Al diffusion in bulk fcc Rh by r²SCAN (remark: this method missed its lab check) -> activation energy for diffusion (including any defect formation energy) 3.47 eV
diffusion of hydrogen in bulk iridium by GGA-PBEsol (remark: the same calculation in r2SCAN missed its lab check) -> activation energy for diffusion (including any defect formation energy) 0.43 eV
Cl diffusion along the Σ19 (116)[1-10] symmetric tilt grain boundary in bcc Mo by r²SCAN (remark: this method missed its lab check) -> activation energy for diffusion along [11̄0] (including any defect formation energy) 1.26 eV, activation energy for diffusion along [331̄] (including any defect formation energy) 3.27 eV, minimum activation energy over directions, referenced to bulk diffusion -1.81 eV, activation energy of the triple product sδD_gb minus that of bulk diffusion (easiest direction) -5.01 eV